First-principles data

Calculations on F_i near the a-Al2O3/a-InGaZn4O7 interface (amorphous Al2O3 layer, 5.3 Å away from interface 1, bonded to 2 aluminum atom(s) when the charge is +1 and 1 when it is -1) with HISS (remark: one site in one model; a metastable level in HSE06; includes a wider rearrangement of the stack; its depth differs with its charge; the same calculation in HSE06 missed its lab check) yield a transition level above valence band of amorphous InGaZn4O7 (0/-1) of 1.44 eV.